DFT results

- Ag2TeI6 (space group P-31m): rVV10 average volume per atom 36 Å3/atom
- RbSrSbCl6 (space group P312): PET-OMAD-S+D3(BJ) (machine-learned potential) (remark: doubtful: it relaxed to a cell whose proportions differ from the given one's by over 8%) elastic constant C44 5.83 GPa, Hill-averaged Poisson ratio 0.395, polycrystalline longitudinal elastic wave velocity vl 2.647 km s⁻¹, polycrystalline transverse sound velocity 1.104 km s⁻¹, θD from the mean sound velocity 116.8 K
- Cs4BeP2 (space group R-3m): LDA formation energy -0.4 eV atom⁻¹
- Sn2OFBr (space group Cmme), +1.8% shear strain between [010] and [001]: SevenNet-l3i5 (machine-learned potential) strain energy per atom -1.023 meV per atom, shear component of the stress tensor -0.111 GPa